Calculated properties

Compound & Space group & Case & Functional & Result \\
\hline
zirconium trisulfide (ZrS$_{3}$) & P2$_{1}$/m & under uniaxial strain of -1.5% in the [001] direction & r2SCAN+D3(BJ) & energy relative to the unstrained structure 0.811 meV per atom; uniaxial stress σ (positive in tension) -0.773 GPa \\
manganese ditelluride (MnTe$_{2}$) & Cmce & +0.8% biaxial strain parallel to (001) & rev-vdW-DF2 & energy relative to the unstrained structure 0.423 meV per atom; average of the two in-plane principal stresses (tension taken as positive) 0.346 GPa \\
IrNi5 & P-62m & -1.5% biaxial strain in the (0001) plane & MACE-MPA-0 (machine-learned potential) & energy relative to the unstrained structure 8.090 meV per atom; average of the two in-plane principal stresses (tension taken as positive) -7.758 GPa \\
Ti3Fe2Pd & P4/mmm & +1% biaxial strain in the (001) plane & MACE-MPA-0 (machine-learned potential) & energy relative to the unstrained structure 0.935 meV per atom; average of the two in-plane principal stresses (tension taken as positive) 1.044 GPa \\
C$_{3}$H$_{3}$N$_{7}$O$_{3}$ & P$\bar{1}$ & -0.8% biaxial strain parallel to (100) & PET-MAD-S 1.6+D3(BJ) (machine-learned potential) & energy relative to the unstrained structure 0.114 meV per atom; average of the two in-plane principal stresses (tension taken as positive) -0.218 GPa \\
MgCdGe & F-43m & +2.25% uniaxial strain along [111], other dimensions held & r2SCAN+D3(BJ)-ATM+SOC & energy relative to the unstrained structure 3.762 meV per atom; uniaxial stress σ (positive in tension) 2.424 GPa \\
Ta$_{4}$Ca$_{3}$NaN$_{8}$ & R$\bar{3}$m & under uniaxial strain of -1.5% in the [11$\bar{2}$0] direction & PET-OMat-S (machine-learned potential) & energy relative to the unstrained structure 2.958 meV per atom; uniaxial stress σ (positive in tension) -5.285 GPa \\
rhombohedral lanthanum aluminate & - & under +1.2% shear between [1$\bar{1}$00] and [11$\bar{2}$0] & r²SCAN & energy relative to the unstrained structure 0.473 meV per atom; shear stress 1.356 GPa \\